gaseous ZnEt(NEt2), name: (diethylamido)(ethyl)zinc / G0W0@ωB97X-D3(BJ)//ωB97X-D3(BJ) / electron binding energy of occupied level 1, numbered downward from the highest with degenerate levels taken together 7.6 eV
polar orthorhombic (Pca21) ZrO2 with La on 6.25% of the cation sites and compensating vacancies on 1.56% of the O sites, film constrained in plane to the (001) net of the polar phase, biaxially strained by +1%, own lowest-energy orientation, alloy modeled by one Zr30La2O63 SQS / DFT (LDA) (remark: not checked against measurements) / calculated band gap (counting any defect levels) 3.39 eV
bare AlN(10-10), band of the symmetric N-C stretch of CH3 bonded to N (the higher in wavenumber of 2 such; 3 modes per cell) at the reacting site after the step Hf(NMe2)4 → Hf(NMe2)3* + NMe2*, 0.9 nm² supercell / r2SCAN+rVV10 (remark: the product may have lower forms) / mean length of the bonds involved in the stretch 1.457 Å / axial component of the bond's Cartesian interatomic force constant 18.9 eV/Å²
Zr/Pt(111) (single adatom, B step, triangular microfacet) / r2SCAN+rVV10 (remark: this method missed its lab check on barriers; the adatom is metastable, as it's lower once it enters or rearranges the surface; the slab's magnetism may be an artefact) / upper-terrace diffusion barrier (hopping) 0.169 eV / E_d for hopping along the lower side of the step edge 0.628 eV / downhill hopping barrier across the step, from the upper edge 0.611 eV / step-edge (Ehrlich–Schwoebel) barrier for interlayer hopping, descent saddle minus terrace saddle 0.925 eV / interlayer diffusion barrier by the exchange (push-out) mechanism, from the upper step edge 0.039 eV / Ehrlich-Schwoebel (ES) barrier, exchange mechanism, as descent saddle minus terrace saddle 0.353 eV
initially bare monoclinic HfO2(-111), after adding 10.7 HF per nm², one impact of a neutral 25 eV Ar atom, incidence ⊥ surface, H 1.26 Å off the incident axis at depth 0.3 Å, F 1.79 Å off it at depth 0.2 Å, slab T = 0 K, depth from the top host atom (+ below, − above) / r2SCAN molecular dynamics (remark: the total energy wasn't well conserved; one trajectory, not a mean) / slab kinetic energy at 1.2 fs 0.00 eV / slab kinetic energy at 7.1 fs 0.00 eV / slab kinetic energy at 13 fs 0.02 eV / slab kinetic energy at 19.1 fs 0.33 eV / slab kinetic energy at 25.6 fs 2.00 eV / slab kinetic energy at 32.8 fs 4.20 eV
intermediate of the gas-phase ligand exchange Ni(CH2CHCH2)Cp + Al(N(CH3)2)3 → Ni(N(CH3)2)Cp + Al(CH2CHCH2)(N(CH3)2)2, spin singlet, original and newly formed bonds coexisting / PBE0-D3(BJ)//ωB97X-D3(BJ) (remark: not checked against measurements) / H − H(separated reactants) at 298 K -61.3 kJ/mol
aqueous conversion of [Sn(H3SiO4)(OH)(H2O)2] (seesaw, singlet, ligand bound by 1 O, protonated at O ×3) to [Sn(H4SiO4)(OH)2(H2O)] (seesaw, singlet, ligand bound by 1 OH, protonated at O ×3 and coordinated O), balanced by liquid water; ligand, in any protonation state: silicate / r2SCAN-D4/SMD//B3LYP-D4 with no outer waters (remark: not checked against measurements) / standard Gibbs energy difference (products − reactants) at 25 °C 14.4 kJ/mol
gaseous MoO(Si(OH)3)Cl3 / ωB97X-D3(BJ) (remark: a species has a lower, rearranged form) / dipole moment 1.29 D
ZB indium phosphide, germanium atom occupying a phosphorus lattice site, net magnetization 1 μB (q = 0), 0 μB (q = -1) / DFT-HSE06 (remark: such energies were too low in their lab check) / classical (Franck-Condon) emission energy for radiative electron capture at charge 0 0.85 eV / optical ionization energy (vertical) for hole detrapping from charge 0 0.50 eV
GaN(0001), with OH on three in four of the top Ga atoms and H2O on the rest, etch step *Ga + *OH + HBr(g) → *Ga-Br + H2O(g) (HBr turning OH into H2O), 1.05 nm² cell / RPBE//r2SCAN+rVV10 (remark: not checked against measurements; a higher saddle may lie on the way; other bonds change too; the polar slab has an unscreened field; the saddle covers only a later part of the step; the saddle covers only part of the step; the saddle may be that of another motion; the surface is metastable, as it has a lower form) / reverse barrier from the adsorbed products -0.29 eV
reaction AlH(CH3)2* → AlH(CH3)* + CH3* on Al-terminated γ-TiAl(110) precovered with 17.5 Al per nm², 1.37 nm² surface supercell / rev-vdW-DF2 (remark: this method missed its lab check on clean surfaces' barriers; an adsorbed state may be short-lived; the barrier may be far too high, as the top wasn't joined to the reactant; no saddle, as the path falls straight to the products) / energy barrier of the proposed pathway from the adsorbed reactant 0.41 eV
In-Zn-O in the amorphous phase (In:Zn at. ratio 1:2), O atom (bonded to 2 In and 2 Zn at 1.91 to 2.19 Å), sample 3, generated by quenching, no defect introduced / HSE06 on r2SCAN geometries (remark: such values missed their lab check; a learned potential made the glass) / C_Q(¹⁷O) 2.59 MHz
zircon-type hafnium silicate, copper atom occupying a hafnium lattice site, charge -2, spin 1/2, about C2v symmetry, nucleus: Hf with 8 O at 2.01 to 2.30 Å, 3.57 Å from the atom with the most spin, mean of 2 alike / DFT-HSE06 / Voronoi atomic spin population ρ 0.000 electrons
non-crystalline In–Ga–Zn oxide with [In]:[Ga]:[Zn] = 1:1:2, Ga atom (bonded to 4 O; 4.00 Å from the defect) at an O vacancy holding two H (charge 0; as two H on metals; the missing O was bonded to 2 In and 2 Zn; nearest metals Zn at 1.8 Å, In at 2.2 Å, In at 2.4 Å, Zn at 2.6 Å and Ga at 3.3 Å) / DFT-r2SCAN (remark: not checked against measurements; a learned potential made the glass; with the core hole its sign may differ) / initial-state Ga 1s core-level shift (CLS) from the mean Ga binding energy in the defect-free film -0.03 eV / defect-induced initial-state shift in the Ga 1s binding energy of the same atom 0.16 eV
(Nd, Al) co-substituted perovskite SrTiO3 (2 Nd on Sr sites and 2 Al on Ti sites per 8 formula units), Cm (No. 8), single SQS cell at zero stress, a ≤ b ≤ c in the pseudocubic setting / DFT-PBEsol (remark: the same calculation in r2SCAN+rVV10 missed its lab check; functionals disagree on whether it's polar; the cell is polar, so this may be a frozen ferroelectric's response; omits the quantum motion that keeps real SrTiO3 non-polar) / frequency of the soft mode polarized along a 85 1/cm / soft-mode frequency (E ∥ b) 51 1/cm / frequency of the soft mode polarized along c 51 1/cm / relative weight of the soft mode in the phonon part of the permittivity (E ∥ a) 0.26 / fractional soft-mode contribution to ε_ion along b 0.21 / Δε_soft/ε_ion along c 0.21
bare Ru(0001), band of the torsion of CH3 bonded to three Ru (one mode per cell) at the reacting site after the step NMe2* → NMe* + CH3* (earlier: NMe2 is adsorbed alone), 1.0 nm² cell / rev-vdW-DF2 (remark: not checked against measurements; the product may have lower forms) / integrated IR absorption intensity per cell, polarised along the surface normal 0.0 km/mol
Ga-Zn-O in the amorphous phase (Ga:Zn at. ratio 2:1), Ga atom (bonded to 4 O; 3.33 Å from the defect) at interstitial H (charge -1; as H on metal; nearest metals Ga at 1.6 Å, Zn at 2.5 Å, Zn at 3.0 Å, Zn at 3.1 Å and Zn at 3.2 Å) / DFT-r2SCAN (remark: such values missed their lab check; a learned potential made the glass; usually not the lowest form at this charge) / ⁷¹Ga quadrupole coupling C_Q (eQV_zz/h) -14.9 MHz / EFG asymmetry parameter η 0.57
interstitial O near the interface of amorphous Al2O3 on amorphous SiO2, 0.5 Å into the amorphous Al2O3 from interface 2, bonded to 1 O + 1 Si at charge +1, bonded to 1 Al + 1 Si at charge -2 / TASK (remark: one site in one model; the glass itself may hold the carrier; the defect moves or rebonds away from this site; the same calculation in HSE06 missed its lab check) / defect level (0/-1) above E_V of a-Al2O3 0.91 eV
rupture of the silicon–oxygen bond of SiF3–OB(OH)2, a molecular model of borosilicate glass, through H3O⁺-mediated acid hydrolysis in water, 3 added explicit waters, c(etchant) = 1 mol/L, along the associative path / PBE0-D3(BJ)/SMD//B3LYP-D4 (remark: this method missed its lab check; probably too high, as the hydronium must stay beside the bond) / relative Gibbs energy of the pre-reactive complex (25 °C, separated reactants as zero) 40.9 kJ/mol / TS2 free energy referenced to the free reactants (H-transfer step, T = 25 °C) 54.4 kJ/mol / relative Gibbs energy of intermediate 3 (adduct, 25 °C, separated reactants = 0) 48.7 kJ/mol
α-AlF3(01-12) with an added AlF3 monomer, reaction Al(tfac)3* → Al(tfac)3(g) (tfac = trifluoroacetylacetonate) at the added Al atom (originally bonded to 5 F), surface unit cell of 1.92 nm² / rev-vdW-DF2//r2SCAN+rVV10 (remark: not checked against measurements; a state may be metastable) / desorption energy (E_des) of the etch product 2.99 eV
bare tetragonal SrTiO3(001), SrO-ended, ordered monolayer of the carboxylic acid C11H5F17O2 (R-COOH → RCOO* + H*, R = 1H,1H,2H,2H-perfluorodecyl, H* on a surface anion) / rev-vdW-DF2 (remark: this kind of calculation missed its lab check) / surface coverage that minimizes the energy per molecule (out of 1.65, 2.2 and 3.3) 1.65 molecules/nm²
beta-gallium oxide, missing gallium atom neighboring hydrogen in an interstitial position, Ga site type: 4 × O at mean 1.84 Å, spin polarization 1 μB at q = -1 and 0 μB at q = -2, metastable minimum used for q = -2 / HISS (remark: the host also self-traps holes; such barriers missed their lab check, and real ones can be far lower) / Marcus activation energy for hole capture by the defect in charge state -2 0.40 eV
the reaction CCCHCHO* → CHCHCC* + O* on Rh(100) / harmonic transition-state theory on r2SCAN+rVV10//rev-vdW-DF2 (remark: the same calculation in rev-vdW-DF2 missed its lab check on barriers) / base-10 logarithm of the forward reaction rate constant in s⁻¹ at 200 °C -0.1 / base-10 logarithm of the forward reaction rate constant in s⁻¹ at 300 °C 2.1 / base-10 logarithm of the forward reaction rate constant in s⁻¹ at 400 °C 3.7 / log10 of the reverse rate constant in s⁻¹ at 300 °C, per site at unit coverages -0.9
zinc blende Zn0.67Mg0.33O with La on 4.17% of the cation sites and compensating vacancies on 2.08% of the cation sites, stress-free, one quasi-random Zn29Mg16La2O48 cell / r2SCAN+rVV10 (remark: not checked against measurements) / total energy relative to the wurtzite structure 39.6 meV per formula unit
reaction CoCp2* → Co(Cp)* + (Cp)* on Co/Si-terminated CoSi(100) precovered with 20.5 Co per nm², 1.56 nm² surface supercell / harmonic transition-state theory on rev-vdW-DF2 (remark: this method missed its lab check on clean surfaces' barriers; it may split as it lands; the path may rise further; only an estimate, as no saddle converged; may be too fast, as any rise to the separated fragments isn't counted) / base-10 logarithm of the forward reaction rate constant in s⁻¹ at 200 °C 4.8 / base-10 logarithm of the forward reaction rate constant in s⁻¹ at 300 °C 6.2 / base-10 logarithm of the forward reaction rate constant in s⁻¹ at 400 °C 7.1
non-crystalline In–Ga–Zn oxide with [In]:[Ga]:[Zn] = 3:1:2, In atom (neighbours O at 2.02, 2.10, 2.18 and 2.49 Å; H at 1.70 Å; nearest metal In at 3.19 Å; 1.7 Å from the defect) at an O vacancy with one H 2.3 Å away (charge -1; as H on metal; the missing O was bonded to 3 In and 1 Ga; the metals nearest to the vacant site are Ga at 1.8 Å, In at 2.1 Å, In at 2.3 Å, In at 2.7 Å and Zn at 3.0 Å) / DFT-r2SCAN (remark: such values missed their lab check, which had only other elements; a learned potential made the glass; the structure isn't a minimum in HSE06; it may ionize in a larger cell; metals trap two of the electrons, and in HSE06 such forms are almost never as stable as charge +1; the sign means little, as η is near 1) / C_Q (e²qQ/h) of ¹¹⁵In -353 MHz / EFG asymmetry parameter η 0.95
AlF2(H2O)-NHAl(OH)2(H2O) cluster model of AlN at the second transition state of Al–N cleavage by F⁻(aq), 3 further explicit waters, etchant at 1 mol/L, a path on which the metal first binds the new group; at this point: Al-N breaks / ωB97M-V/SMD//B3LYP-D4 / bond order (Wiberg) of the Al–N linkage to the departing fragment 0.07 / IAO charge on the central Al atom 1.63 e / intrinsic atomic orbital (IAO) charge of the departing nitrogen -1.10 e
H_i near the Al2SiO5/GaN(0001) interface, 3.3 Å from interface 2 into the amorphous Al2SiO5 layer, N-polar GaN(000-1) in contact with a-Al2SiO5, +1 charge state bonded to 1 O, -1 charge state bonded to 2 Al / TASK (remark: one site in one model; a metastable level in HSE06; includes a wider rearrangement of the stack; not converged with the cell's size; the same calculation in HSE06 missed its lab check) / ε(0/-1) − E_VBM, GaN 0.24 eV
bare bixbyite In2O3(111), ligand transfer O* + CF4 → O-CF3* + F*, which hands F to a top In atom (originally bonded to 5 O), 1.78 nm² cell / rev-vdW-DF2//r2SCAN+rVV10 (remark: not checked against measurements; the ligand ends on another atom) / ΔE‡ relative to the adsorbed state 2.31 eV / E_TS relative to the separated reactants 2.10 eV / activation energy of the reverse reaction 3.79 eV / maximum energy climb along the reaction path, from any state to a later one 2.31 eV
Hf-doped GaN (P63mc, 2.78% of Ga sites substituted, 1.2×10²¹ cm⁻³), neutral dopants in a periodic supercell, undoped r2SCAN lattice parameters, without SOC / TASK on r2SCAN geometries (remark: not checked against measurements) / E_F − E_C (rigid-band approximation, undoped host at the same electron concentration) 1.325 eV / rigid-band density of states at the Fermi level of the undoped host at the same electron concentration 2e+21 per eV per cm³
alpha-Al2O3 (space group R-3c), interstitial Ni, neutral, 1e20 defects/cm³, averaged over directions / PBEsol (partly with r2SCAN force constants) + T-matrix and Boltzmann transport (remark: the same calculation in r2SCAN missed its lab check) / lattice thermal conductivity at 300 K with a boundary scattering length of 20 nm 10.2 W m-1 K-1 / lattice thermal conductivity at 300 K with a boundary scattering length of 100 nm 15.1 W m-1 K-1 / lattice thermal conductivity at 300 K with a boundary scattering length of 1000 nm 20.4 W m-1 K-1
the reaction CH2NH2* → CH2* + NH2* on Si/Ti-terminated Ti5Si3(0001) / harmonic transition-state theory on RPBE//rev-vdW-DF2 (remark: the program warned about an electronic state) / base-10 logarithm of the forward reaction rate constant in s⁻¹ at 200 °C 6.9 / base-10 logarithm of the forward reaction rate constant in s⁻¹ at 300 °C 8.1 / base-10 logarithm of the forward reaction rate constant in s⁻¹ at 400 °C 8.9 / log10 of the reverse rate constant in s⁻¹ at 300 °C, per site at unit coverages 0.6